DFT results

We ran DFT-LDA on beta-Zn$_2$P$_2$O$_7$ (space group C2/m, No. 12) and found that its directionally averaged hole effective mass (harmonic mean) is 1.399 m0.
When ordered Hf$_{0.25}$Zr$_{0.75}$S$_2$ (space group P$\bar{4}$3m, No. 215) is calculated with AM05 (remark: doubtful), the directionally averaged hole effective mass (harmonic mean) is 0.693 m0.
We ran GLLB-SC on SnZnS$_2$ (space group P$\bar{6}$m2, No. 187) (P = 1.5 GPa) (remark: doubtful) and found that its directionally averaged hole effective mass (harmonic mean) is 0.567 m0.
We ran r2SCAN meta-GGA on Be$_3$CoO$_4$ (space group I$\bar{4}$2m, No. 121) and found that its directionally averaged hole effective mass (harmonic mean) is 6.287 m0 and its maximum spin magnetic moment on a single atom is 2.353 Bohr magnetons.
We ran DFT (PBE) on TiGeO$_4$ (space group P$\bar{4}$2$_1$m, No. 113) and found that its directionally averaged hole effective mass (harmonic mean) is 1.734 m0.
When a nanosheet of CdPbO$_2$ is calculated with rev-vdW-DF2, the directionally averaged hole effective mass (harmonic mean) is 0.629 m0.
We ran DFT (PBE) on BaSrZr2O6 (space group P4/mmm) (remark: doubtful) and found that its directionally averaged hole effective mass (harmonic mean) is 1.283 m0.
We ran DFT-LDA on ordered Mg$_{0.5}$Zn$_{0.5}$Te (space group P3m1, No. 156) ((0001) in-plane biaxial strain of -2.4%) and found that its directionally averaged hole effective mass (harmonic mean) is 0.307 m0, its strain-induced change in total energy is 9.173 meV per atom and its average in-plane normal stress (+ tensile, − compressive) is -2.081 GPa.
When ordered W$_{0.25}$Mo$_{0.75}$Te$_2$ (space group Pmm2, No. 25) is calculated with r2SCAN meta-GGA (remark: doubtful), the directionally averaged hole effective mass (harmonic mean) is 1.364 m0.
We ran rSCAN on Ga7AlSb8 (space group P-4m2) and found that its directionally averaged hole effective mass (harmonic mean) is 0.081 m0.
We ran DFT (PBE) on ordered GaP$_{0.6}$As$_{0.4}$ (space group R3m, No. 160) and found that its directionally averaged hole effective mass (harmonic mean) is 0.129 m0.
We ran DFT-LDA on PtBrCl (space group Cc, No. 9) ((010) in-plane biaxial strain of +1%) and found that its directionally averaged hole effective mass (harmonic mean) is 1.251 m0.
We ran PW91 on a nanosheet of AgSbBr$_4$ (remark: doubtful) and found that its directionally averaged hole effective mass (harmonic mean) is 1.033 m0.
When Cd$_3$SnS$_2$Se$_2$ (space group P3m1, No. 156) is calculated with SCAN (remark: doubtful), the directionally averaged hole effective mass (harmonic mean) is 0.436 m0.
When Cd$_5$HgS$_5$Se (space group P3m1, No. 156) (P = 0.5 GPa) is calculated with r2SCAN+rVV10, the directionally averaged hole effective mass (harmonic mean) is 0.340 m0.
When a nanosheet of InSbSeTe$_2$ (biaxial strain ε$_∥$ = +1.5%) is calculated with PW91, the directionally averaged hole effective mass (harmonic mean) is 1.123 m0.
When ZnF$_2$ (space group Pbcn, No. 60) is calculated with DFT (PBE) (remark: doubtful), the directionally averaged hole effective mass (harmonic mean) is 3.592 m0.
When CdSn$_3$O$_4$ (space group P4mm, No. 99) is calculated with rev-vdW-DF2, the directionally averaged hole effective mass (harmonic mean) is 0.908 m0.
When AlBP2 (space group P3m1) (-2% biaxial strain in the (0001) plane) is calculated with SCAN, the directionally averaged hole effective mass (harmonic mean) is 0.434 m0.
When Ta$_2$O$_5$ (space group Pmmn, No. 59) ((100) in-plane biaxial strain of -2.25%) is calculated with DFT (PBE), the directionally averaged hole effective mass (harmonic mean) is 2.101 m0, the strain-induced change in total energy is 19.23 meV per atom and the average in-plane normal stress (+ tensile, − compressive) is -10.36 GPa.
We ran PBE+SOC on ordered Mg$_{0.5}$Cd$_{0.5}$Te (space group P3m1, No. 156) ((0001) in-plane biaxial strain of +0.75%) and found that its directionally averaged hole effective mass (harmonic mean) is 0.292 m0.
When InGaAlAs$_3$ (space group Imm2, No. 44) is calculated with DFT (PBEsol), the directionally averaged hole effective mass (harmonic mean) is 0.085 m0.
When B1 AlN (P = 1.5 GPa) is calculated with PW91, the directionally averaged hole effective mass (harmonic mean) is 0.573 m0.
When ordered Ga$_{0.4}$Al$_{0.6}$P$_{0.6}$As$_{0.4}$ (space group R3m, No. 160) ((0001) in-plane biaxial strain of -1.5%) is calculated with PBEsol+D3, the directionally averaged hole effective mass (harmonic mean) is 0.241 m0.